DFT results

Q: What does r2SCAN meta-GGA give for Mg4Au2Sn (R-3m)?
A: The wavelength (dip in reflectance) is 650 nm and the reflectance (dip in reflectance) is 69 %.

Task: estimate the r2SCAN meta-GGA result for SrIr₂In₅ intermetallic (Immm, orthorhombic).
Answer: wavelength (dip in reflectance) 700 nm and reflectance (dip in reflectance) 54 %

Task: estimate the r2SCAN meta-GGA result for SrAuAl2 (Cmcm).
Answer: wavelength (dip in reflectance) 500 nm and reflectance (dip in reflectance) 48 %

Task: estimate the r2SCAN meta-GGA result for BaCaMgSn2 (I-4m2).
Answer: wavelength (dip in reflectance) 480 nm and reflectance (dip in reflectance) 43 %

Task: estimate the r2SCAN meta-GGA result for the hafnium titanium nitride HfTi₅N₆ (C2/m, monoclinic).
Answer: wavelength (dip in reflectance) 420 nm and reflectance (dip in reflectance) 9 %

Q: What does r2SCAN meta-GGA give for the barium copper sulfide BaCu₂S₃ (Immm, orthorhombic)?
A: The wavelength (dip in reflectance) is 430 nm and the reflectance (dip in reflectance) is 14 %.

Task: estimate the r2SCAN meta-GGA result for Mn₃Ni₄Ga intermetallic (I4/mmm, tetragonal).
Answer: wavelength (dip in reflectance) 420 nm and reflectance (dip in reflectance) 41 %

Q: What does r2SCAN meta-GGA give for AgAu₁₄Al intermetallic (P4/mmm, tetragonal)?
A: The wavelength (dip in reflectance) is 490 nm and the reflectance (dip in reflectance) is 40 %.

Task: estimate the r2SCAN meta-GGA result for LaScMg₆ intermetallic (P4/mmm, tetragonal).
Answer: wavelength (dip in reflectance) 430 nm and reflectance (dip in reflectance) 43 %

Q: What does r2SCAN meta-GGA give for Cr₂Al intermetallic (I4/mmm, tetragonal)?
A: The wavelength (dip in reflectance) is 620 nm and the reflectance (dip in reflectance) is 50 %.

Q: What does r2SCAN meta-GGA give for BaRhCuSb2 (P4/nmm)?
A: The wavelength (dip in reflectance) is 550 nm and the reflectance (dip in reflectance) is 40 %.

Q: What does r2SCAN meta-GGA give for ordered Sr₀.₅Ca₀.₅Ag₂ (Imm2, orthorhombic)?
A: The wavelength (dip in reflectance) is 720 nm and the reflectance (dip in reflectance) is 63 %.

Q: What does r2SCAN meta-GGA give for V₄Mo₃Cr intermetallic (P4/mmm, tetragonal)?
A: The wavelength (dip in reflectance) is 410 nm and the reflectance (dip in reflectance) is 56 %.

Task: estimate the r2SCAN meta-GGA result for shandite-type Pb₂Rh₃Se₂.
Answer: wavelength (dip in reflectance) 560 nm and reflectance (dip in reflectance) 44 %

Task: estimate the r2SCAN meta-GGA result for Sr₂ZrPt₄Sn₃ intermetallic (P4̄m2, tetragonal).
Answer: wavelength (dip in reflectance) 630 nm and reflectance (dip in reflectance) 45 %

Q: What does r2SCAN meta-GGA give for PtInTeO6 (P42nm)?
A: The wavelength (dip in reflectance) is 700 nm and the reflectance (dip in reflectance) is 14 %.

Task: estimate the r2SCAN meta-GGA result for CeNSb (P4/nmm, tetragonal).
Answer: wavelength (dip in reflectance) 670 nm and reflectance (dip in reflectance) 48 %

Q: What does r2SCAN meta-GGA give for As₂PdSc₆Se₃ (C2/m, monoclinic)?
A: The wavelength (dip in reflectance) is 640 nm and the reflectance (dip in reflectance) is 27 %.

Q: What does r2SCAN meta-GGA give for YMgAgAu (F-43m)?
A: The wavelength (dip in reflectance) is 480 nm and the reflectance (dip in reflectance) is 29 %.

Task: estimate the r2SCAN meta-GGA result for AuInGa (P4/nmm).
Answer: wavelength (dip in reflectance) 670 nm and reflectance (dip in reflectance) 60 %

Task: estimate the r2SCAN meta-GGA result for Cu₃Zn intermetallic (I4/mmm, tetragonal).
Answer: wavelength (dip in reflectance) 410 nm and reflectance (dip in reflectance) 38 %

Task: estimate the r2SCAN meta-GGA result for the yttrium cobalt ruthenium boride YCoRuB₂ (I4̄m2, tetragonal).
Answer: wavelength (dip in reflectance) 400 nm and reflectance (dip in reflectance) 35 %

Q: What does r2SCAN meta-GGA give for CaCu₄Al₆ intermetallic (P6̄m2, hexagonal)?
A: The wavelength (dip in reflectance) is 500 nm and the reflectance (dip in reflectance) is 62 %.

Q: What does r2SCAN meta-GGA give for TaNbPtAu intermetallic (P4mm, tetragonal)?
A: The wavelength (dip in reflectance) is 410 nm and the reflectance (dip in reflectance) is 48 %.